formula & symmetry & case & theory & result \\
\hline
PdCs$_{4}$Te$_{2}$Cl$_{2}$ & Cmmm, orthorhombic & (201) facet & r2SCAN+rVV10 & surface formation energy 0.34 J/m^2 \\
Ac$_{2}$SrO$_{4}$ & I-42d, tetragonal & - & HSE06 hybrid DFT & computed band-gap energy 5.41 eV \\
ZnNi$_{9}$La$_{4}$CsGe$_{10}$ & Cc, monoclinic & - & r2SCAN meta-GGA & particle elongation (Gibbs–Wulff construction) 1.02; degree of flatness of the equilibrium particle shape 3.5; dominant facet family's share of the equilibrium crystal shape (ECS) area 64 %; mean specific surface energy of the Wulff polyhedron 0.62 J/m^2; E$_{f}$ of a 5 nm nanoparticle -0.470 eV/atom; particle sphericity from the Wulff construction 0.70 \\
CuMgTeSe3O10 & P1, triclinic & - & r2SCAN+U+rVV10 & bulk modulus B$_{0}$ 35 GPa \\
Cu$_{2}$Hf$_{4}$NaSi$_{4}$As$_{2}$Se$_{2}$Cl & I4/mmm, tetragonal & - & r2SCAN+rVV10 & bulk modulus B$_{0}$ 76 GPa \\
CdPt & P4/mmm, tetragonal & (100) facet & r2SCAN meta-GGA & electron work function 4.22 eV \\
Pd$_{3}$La$_{3}$Sb$_{4}$ & I-43d, cubic & - & r2SCAN+rVV10 & atomic volume 25.0 Å3/atom \\
RhLa$_{2}$Ba & R3m, rhombohedral & - & r2SCAN meta-GGA & computed band-gap energy 0.00 eV \\
InBiCs$_{2}$S$_{4}$ & P2/c, monoclinic & - & the study of doping limits (r2SCAN+rVV10, against HSE06's band edges) & p-type dopability limit above the valence band edge 0.34 eV; n-type doping limit (E$_{CBM}$ − E$_{F}$) 0.99 eV; larger of the doping-limit offsets E$_{C}$ − E$_{lim}$(n) and E$_{lim}$(p) − E$_{V}$ 0.99 eV \\
V$_{3}$Ta$_{2}$Si & P6$_{3}$/mmc, hexagonal & (11-20) facet & PET-MAD & adsorption energy of intact CH$_{4}$ from a machine-learned potential, with geometries optimized by the same potential -0.44 eV \\
TiAlAsO$_{6}$ & P312, trigonal & - & HSE06 hybrid DFT & formation energy per atom -2.36 eV/atom \\
Au$_{3}$Ba$_{10}$I$_{17}$ & P2$_{1}$/m, monoclinic & compare: mixture & LDA against the same mixture relaxed again & LDA energy relative to the mixture of competing phases 40 meV atom⁻¹ \\
Mn$_{4}$Cu$_{3}$NaO$_{12}$ & Im-3, cubic & - & r2SCAN meta-GGA & density 5.71 g/cm3; energy above the convex hull of competing phases 12 meV atom⁻¹; E$_{coh}$ 4.58 eV/atom; DOS at E$_{F}$ 0.29 per eV per atom \\
Y$_{5}$Li$_{3}$Te$_{8}$ & R-3m, rhombohedral & (01-15) facet & r2SCAN+rVV10 & surface formation energy 0.69 J/m^2 \\
TaIrPd2 & I4/mmm & - & r2SCAN meta-GGA & bulk modulus B$_{0}$ 261 GPa \\
Zn$_{8}$MgAs$_{2}$Se$_{6}$ & Imm2, orthorhombic & - & r2SCAN+rVV10 & density 5.18 g/cm3; E$_{coh}$ 2.88 eV/atom \\